Calculated properties

[DFT (r2SCAN)] germanium(II) telluride (GeTe) in R3m, polar rhombohedral phase, tension in the [2-1-13] direction, other stresses zero: true stress at 10% elongation = 1.32 GPa, true stress at 11.2% elongation = 1.33 GPa, true stress at 12.5% elongation = 1.31 GPa, true stress at 15% elongation = 1.26 GPa
[optB88-vdW//rev-vdW-DF2] ring ligand detachment from adsorbed Ti(cyclo[CCHCHCHCH]) to form Ti* and cyclo[CCHCHCHCH]* on the mixed N–Ti termination of TiN(100) (remark: this method puts whole depositions too far uphill): reaction energy for separately adsorbed reactants and products = 2.30 eV
[transition-state theory on PBEsol] stepped V(110) surface with a single Ti adatom at a close-packed step (remark: the same calculation in r2SCAN+rVV10 missed its lab check on barriers): jump rate per path over the step edge to the lower terrace at 25 °C = 1.2e-07 s⁻¹, jump rate per path over the step edge to the lower terrace at 100 °C = 0.00094 s⁻¹, jump rate per path over the step edge to the lower terrace at 250 °C = 27 s⁻¹, jump rate per path over the step edge to the lower terrace at 400 °C = 8000 s⁻¹
[hybrid DFT (HSE06)] monoclinic hafnium dioxide, Sn–Ta complex (Sn_Hf–Ta_Hf), total magnetic moment 1 μB for q = -2 and 2 μB for q = -3 (remark: the pair isn't bound at some charges; such energies were too low in their lab check): vertical photoionisation energy for electron release from charge state -3 = 0.96 eV